Simulation summary

- Pb2SrV (I4/mmm): GGA-PBE average DOS within approximately ±0.2 eV of the Fermi level 0.930 states/eV per atom